## amorphous In-Zn oxide (In:Zn = 2:1), O atom (bonded to 1 In and 2 Zn; 3.65 Å from the defect) at an O vacancy with one H 3.8 Å away (charge -1; as H on metal; the missing O was bonded to 3 In and 1 Zn; the metals nearest to the vacant site are Zn at 1.8 Å, In at 1.8 Å, In at 2.2 Å, Zn at 2.9 Å and In at 3.2 Å)
r²SCAN results
remark: not checked against measurements; a learned potential made the glass; it may ionize in a larger cell; metals trap two of the electrons, and in HSE06 such forms are almost never as stable as charge +1; without the cell's charged background, about 0.2 eV higher per unit of positive charge; with the core hole its sign may differ
O 1s binding energy shift in the initial-state approximation, relative to the O mean in the pristine film: -0.86 eV
O 1s binding energy shift in the initial-state approximation, relative to the same atom without the defect: -0.29 eV